DFT results

PBEsol predicts that TaRh2Ni (space group P4/mmm) has an elastic constant C13 of 215.9 GPa, an elastic constant C33 of 408.2 GPa, an elastic constant C44 of 166.7 GPa, a Poisson's ratio (Hill average) of 0.287, a longitudinal speed of sound in a polycrystal of 5.777 km/s and a transverse speed of sound in a polycrystal of 3.158 km/s.
PBEsol gives SrMgPdZn (space group R3m) an elastic constant C13 of 18.24 GPa, an elastic constant C33 of 57.47 GPa, an elastic constant C44 of 13.94 GPa, a Drude plasma energy (mean over directions) of 5.359 eV, a Drude plasma energy (in the basal plane) of 5.971 eV and a Drude plasma energy (along c) of 3.853 eV.
PBEsol predicts that rhombohedral SrAu2Al (space group R-3m) has an elastic constant C13 of 37.91 GPa, an elastic constant C33 of 77.46 GPa, an elastic constant C44 of 18.80 GPa, a Drude plasma energy (mean over directions) of 6.020 eV, a Drude plasma energy (in the basal plane) of 7.046 eV and a resistivity times mean free path, ρλ (mean over directions) of 12.44 10⁻¹⁶ Ω m².
PBEsol gives Na2Be2PAs (space group P-6m2) an elastic constant C13 of 11.20 GPa, an elastic constant C33 of 58.28 GPa, an elastic constant C44 of 20.53 GPa, a Poisson's ratio (Hill average) of 0.199, a longitudinal speed of sound in a polycrystal of 6.136 km/s and a transverse speed of sound in a polycrystal of 3.763 km/s.
PBEsol gives trigonal Zn4SeTe3 (space group P3m1) an elastic constant C13 of 29.62 GPa, an elastic constant C33 of 104.4 GPa, an elastic constant C44 of 20.04 GPa, a Poisson's ratio (Hill average) of 0.301, a longitudinal speed of sound in a polycrystal of 3.875 km/s and a transverse speed of sound in a polycrystal of 2.069 km/s.
rVV10 gives trigonal Bi2STeBr2 (space group P3m1) an elastic constant C13 of 15.85 GPa, an elastic constant C33 of 30.11 GPa, an elastic constant C44 of 10.55 GPa and a Poisson's ratio (Hill average) of 0.292.
PBEsol predicts that tetragonal Mg4Mn4Sn3Ge (space group I4mm) has an elastic constant C13 of 43.74 GPa, an elastic constant C33 of 136.5 GPa, an elastic constant C44 of 21.87 GPa, a highest zone-centre vibration of the computed cell of 279.9 cm⁻¹, a largest spin moment on one atom of 2.276 μB and a Poisson's ratio (Hill average) of 0.307.
HSE06 gives tetragonal ZrCuIn2 (space group P4/mmm) an elastic constant C13 of 66.57 GPa, an elastic constant C33 of 167.1 GPa, an elastic constant C44 of 67.55 GPa, a Poisson's ratio (Hill average) of 0.252, a longitudinal speed of sound in a polycrystal of 4.629 km/s and a transverse speed of sound in a polycrystal of 2.665 km/s.
PBEsol gives K4GaI5 (space group I4) an elastic constant C13 of 3.43 GPa, an elastic constant C33 of 27.41 GPa, an elastic constant C44 of 3.31 GPa, a Poisson's ratio (Hill average) of 0.289, a longitudinal speed of sound in a polycrystal of 2.453 km/s and a transverse speed of sound in a polycrystal of 1.336 km/s.
PBEsol predicts that SrAgCu2 (space group R-3m) has an elastic constant C13 of 20.42 GPa, an elastic constant C33 of 73.77 GPa, an elastic constant C44 of 13.57 GPa, a Drude plasma energy (mean over directions) of 5.516 eV, a Drude plasma energy (in the basal plane) of 6.166 eV and a Drude plasma energy (along c) of 3.904 eV.
r2SCAN predicts that tetragonal RhPt (space group P4/nmm) has an elastic constant C13 of 214.9 GPa, an elastic constant C33 of 385.4 GPa, an elastic constant C44 of 115.9 GPa, a Poisson's ratio (Hill average) of 0.326, a longitudinal speed of sound in a polycrystal of 4.983 km/s and a transverse speed of sound in a polycrystal of 2.534 km/s.
rVV10 gives SnB2O3F2 (space group P31m) an elastic constant C13 of 21.16 GPa, an elastic constant C33 of 76.45 GPa, an elastic constant C44 of 30.44 GPa and a Poisson's ratio (Hill average) of 0.212.